compound  symmetry  system  theory  remark  result
alpha-quartz SiO2  P3221  B on Si's site next to interstitial F, in its lowest form at each charge  DFT (r2SCAN)  not checked against measurements  relaxation volume of the defect with charge -1, electron chemical potential at the VBM 6.1 Å^3; V_rel (q = -1, EF = CBM) -8.8 Å^3
Si-doped tetragonal Hf0.5Zr0.5O2 (P42/nmc) with 6.25% of the cation sites substituted  -  in-plane lattice fixed to the polar phase's (111) plane at -1% biaxial strain, most stable orientation of this phase, one Hf15Zr15Si2O64 special quasirandom structure  r²SCAN+rVV10  the tetragonal cell is distorted, and is tetragonal only on average  effective CN of O 3.0; mean bond length of oxygen atoms 2.074 Å
clean Cu(111)  -  reaction SiMe3(NEt2) → SiMe3* + NEt2* (SiMe3(NEt2) = (diethylamino)trimethylsilane), 0.88 nm² supercell  optB88-vdW//r²SCAN+rVV10  not checked against measurements  adsorbed-product state energy with respect to the isolated reactants (with annealing of the surface) -0.30 eV
Si-Sn bond oxidation in SiGeSn (modeled as a SiH3-SnH3 cluster) by peracetic acid (PAA) in aqueous solution  -  single-step oxidation in 1 M etchant, 3 extra water molecules treated explicitly  LC-ωPBE-D3(BJ)/SMD//B3LYP-D4  this method missed its lab check  largest free energy barrier at 25 °C measured from the reactants or any preceding minimum 122.1 kJ mol⁻¹; per-bond log10 TST rate (rate in s⁻¹) for 1 M etchant at T = 25 °C -8.6
TaC  Fm-3m  cleavage on the (100) plane, cut between atomic planes 2.23 Å apart, with Ta and C outermost on both sides  DFT (r2SCAN)  not checked against measurements  relaxed W_sep (1×1 cell, total for the two surfaces) 3.32 J/m2; rigid decohesion energy (sum over both surfaces, no relaxation) 4.24 J/m2; ideal cleavage strength (rigid separation) 37.0 GPa; separation δ at maximum traction 0.39 Å; rigid decohesion energy per bond crossing the cleavage plane 1.32 eV
elementary step SiH3SiH* + * → SiH3* + SiH* on Si-terminated Mo3Si(110)  -  -  harmonic transition-state theory on r²SCAN+rVV10//rev-vdW-DF2  the same calculation in rev-vdW-DF2 missed its lab check on barriers  log10 kb (s⁻¹ per site, unit coverages) at 300 °C 5.8
clean Rh(111)  -  surface Rh atom (bonded to H and 9 Rh; level with the adsorbate-free surface's top heavy atom; one of 4 alike) beside reacted SiH2(NMe2)2 (split into C4H12N2Si (on Rh) and 2 × H (on Rh)), adsorbed at an areal density of 1.01/nm²  RPBE ΔSCF on r²SCAN+rVV10 geometries  its lab check passed, but had no case like this; other products may be lower  Rh 3d5/2 XPS peak position on a Fermi-referenced binding-energy scale calibrated with one measured line 306.81 eV; Rh 3d5/2 binding energy shift relative to the substrate peak -0.41 eV
the gas-phase dissociative electron attachment e⁻ + PCl2(OEt) → PCl(OEt) + Cl⁻  -  -  CCSD(T)//ωB97X-D3(BJ)  not checked against measurements  0 K thermochemical limit for the reaction 0.03 eV